AgCd5Cl12 [C2/m, no. 12] / r2SCAN+rVV10 shifted to the HSE06 gap / principal refractive index at 589 nm (38° from a) 1.88 / refractive index (589 nm, 50° from c) 2.08 / refractive index nb at 589 nm 2.22
CaLaFeSbO6 [P1] / r2SCAN+U shifted to the HSE06 gap / refractive index (589 nm, 14° from c) 2.06 / principal refractive index at 589 nm (17° from b) 2.07 / refractive index nearly perpendicular to (100) at a wavelength of 589 nm 2.08
TlNbV2O8 [Pnma, no. 62] / r2SCAN shifted to the HSE06 gap / na(589 nm) 2.27 / refractive index nb at 589 nm 2.27 / n (E ∥ c, λ = 589 nm) 2.29
LaP3O9·3H2O [P-6, no. 174] / r2SCAN shifted to the HSE06 gap / ordinary-ray index of refraction at a wavelength of 589 nm 1.55 / n (E ∥ c, λ = 589 nm) 1.60
BaLaBi2Se6 [P2_1/c, no. 14] / r2SCAN+rVV10 shifted to the HSE06 gap / refractive index nb at 589 nm 3.64 / refractive index (589 nm, 22° from c) 4.47 / principal refractive index at 589 nm (25° from a) 5.04
BaFeAtO6 [P312, no. 149] / r2SCAN+U shifted to the HSE06 gap / ordinary-ray index of refraction at a wavelength of 589 nm 2.18 / n (E ∥ c, λ = 589 nm) 2.00
Ca5Mn4O9 [Cm] / r2SCAN+U shifted to the HSE06 gap / principal refractive index at 589 nm (25° from a) 1.96 / refractive index (589 nm, 60° from c) 1.97 / principal refractive index at 589 nm (6° from b) 1.97
Bi2CoMnO6 [C2/c] / r2SCAN+U shifted to the HSE06 gap / na(589 nm) 2.81 / refractive index nb at 589 nm 2.89 / index of refraction at 589 nm for light polarized perpendicular to the ab-plane 2.90
C7H7LiO4 [P2_1/c, no. 14] / r2SCAN+rVV10 shifted to the HSE06 gap / refractive index nb at 589 nm 1.67 / principal refractive index at 589 nm (36° from a) 1.71 / refractive index (589 nm, 16° from c) 1.87
C16H14N4NiO6S4 [P-1, no. 2] / r2SCAN+rVV10 shifted to the HSE06 gap / principal refractive index at 589 nm (46° from b) 1.67 / refractive index (589 nm, 18° from c) 2.04 / principal refractive index at 589 nm (40° from a) 2.58
FeAsO4 [I-4] / r2SCAN+U shifted to the HSE06 gap / ordinary-ray index of refraction at a wavelength of 589 nm 1.70 / n (E ∥ c, λ = 589 nm) 1.68
Al2MoF9 [P-3m1, no. 164] / r2SCAN+U shifted to the HSE06 gap / ordinary-ray index of refraction at a wavelength of 589 nm 1.44 / n (E ∥ c, λ = 589 nm) 1.45
La2YAuTe5 [Cmc21] / r2SCAN+rVV10 shifted to the HSE06 gap / na(589 nm) 3.91 / refractive index nb at 589 nm 3.97 / n (E ∥ c, λ = 589 nm) 4.06
Ta3SBr6Cl [P3m1, no. 156] / r2SCAN+rVV10 shifted to the HSE06 gap / ordinary-ray index of refraction at a wavelength of 589 nm 2.32 / n (E ∥ c, λ = 589 nm) 2.74
NpI3 [Cmcm] / r2SCAN+rVV10 shifted to the HSE06 gap / na(589 nm) 2.53 / refractive index nb at 589 nm 2.29 / n (E ∥ c, λ = 589 nm) 2.41
La2NiScO6 [P2_1/c, no. 14] / r2SCAN+U shifted to the HSE06 gap / refractive index (589 nm, 45° from c) 2.14 / refractive index nb at 589 nm 2.41 / principal refractive index at 589 nm (11° from a) 2.46
CuZrI6 [C2, no. 5] / r2SCAN+rVV10 shifted to the HSE06 gap / refractive index (589 nm, 28° from c) 2.10 / principal refractive index at 589 nm (17° from a) 2.12 / refractive index nb at 589 nm 2.30
GdErH2Br4 [P-6m2, no. 187] / r2SCAN+rVV10 shifted to the HSE06 gap / ordinary-ray index of refraction at a wavelength of 589 nm 2.10 / n (E ∥ c, λ = 589 nm) 2.03
InGeTe3 [P-31m] / r2SCAN shifted to the HSE06 gap + SOC / ordinary-ray index of refraction at a wavelength of 589 nm 4.51 / n (E ∥ c, λ = 589 nm) 3.33
Na2CdPuS4 [P2/m, no. 10] / r2SCAN shifted to the HSE06 gap / principal refractive index at 589 nm (39° from a) 2.33 / refractive index (589 nm, 20° from c) 2.68 / refractive index nb at 589 nm 2.67
La2TaON3 [Immm, no. 71] / r2SCAN shifted to the HSE06 gap / na(589 nm) 2.82 / refractive index nb at 589 nm 3.37 / n (E ∥ c, λ = 589 nm) 3.53
KSr2SbCl8 [P2/m] / r2SCAN+rVV10 shifted to the HSE06 gap / refractive index (589 nm, 15° from c) 1.84 / principal refractive index at 589 nm (15° from a) 1.86 / refractive index nb at 589 nm 1.86
MgGaAlTe2Se2 [P1, no. 1] / r2SCAN+rVV10 shifted to the HSE06 gap / principal refractive index at 589 nm (10° from a) 2.72 / refractive index for 589 nm light polarised perpendicular to (010) 2.74 / refractive index (589 nm, 35° from c) 2.82
Cs2HfI2Br4 [I4/mmm, no. 139] / r2SCAN+rVV10 shifted to the HSE06 gap / ordinary-ray index of refraction at a wavelength of 589 nm 1.99 / n (E ∥ c, λ = 589 nm) 2.07